(Ca, Hf) co-substituted perovskite SrTiO3 (2 Ca on Sr sites and 2 Hf on Ti sites per 8 formula units), a single unstressed quasi-random cell by DFT-LDA (remark: not checked against measurements; the perovskite cell's tilts and polarity may come from its cation order) => energy of formation from the perovskites, 0.75 SrTiO3 + 0.25 CaHfO3 111.2 meV per formula unit